{"compound": "(101) BaYCo4P4 surface", "space_group": "#123", "system": "film 10.6 angstroms in thickness", "method": "HSE06 hybrid DFT", "remark": "doubtful: it includes the strain energy of another functional's geometry", "surface energy per unit area [J m-2]": 1.15}
{"compound": "(110) Zr2Ni2In surface", "space_group": "#65", "system": "film 11.3 angstroms in thickness", "method": "PET-OMat-S (machine-learned potential)", "surface energy per unit area [J m-2]": 1.70}
{"compound": "(010) Ge4S2SeTe surface", "space_group": "#11", "system": "film 5.9 angstroms in thickness", "method": "r2SCAN meta-GGA", "remark": "doubtful: it includes the strain energy of another functional's geometry", "surface energy per unit area [J m-2]": 0.26}
{"compound": "BaPtZn", "space_group": "P63/mmc", "system": "(11-20) surface, 6.6 Å film", "method": "r2SCAN meta-GGA", "surface energy per unit area [J m-2]": 0.77}
{"compound": "(101) Ti4FeNi surface", "space_group": "#123", "system": "film 11.3 angstroms in thickness", "method": "DFT (PBEsol)", "surface energy per unit area [J m-2]": 2.45}
{"compound": "(11-20) KLi2AsBr6 surface", "space_group": "#148", "system": "film 10.0 angstroms in thickness", "method": "DFT (PBEsol)", "surface energy per unit area [J m-2]": 0.18}
{"compound": "(110) Zr3TiRh4 surface", "space_group": "#123", "system": "film 6.6 angstroms in thickness", "method": "DFT (PBEsol)", "surface energy per unit area [J m-2]": 1.78}
{"compound": "GdPdTl", "space_group": "P-62m", "system": "(10-10) surface, 20.0 Å film", "method": "HSE06 hybrid DFT", "remark": "doubtful: it includes the strain energy of another functional's geometry", "surface energy per unit area [J m-2]": 1.19}